Calculated properties

At the r²SCANh level, Mg<sub>2</sub>O<sub>3</sub>S<sub>2</sub>Zn<sub>3</sub> (space group P1, #1) shows a mixing energy relative to Mg<sub>2</sub>Zn<sub>3</sub>O<sub>5</sub> and Mg<sub>2</sub>Zn<sub>3</sub>S<sub>5</sub> in the C2 structure of 65.57 meV atom⁻¹.
At the r²SCANh level, Mg<sub>2</sub>OS<sub>4</sub>Zn<sub>3</sub> (space group C2, #5) shows a mixing energy relative to Mg<sub>2</sub>Zn<sub>3</sub>O<sub>5</sub> and Mg<sub>2</sub>Zn<sub>3</sub>S<sub>5</sub> in the C2 structure of 24.24 meV atom⁻¹.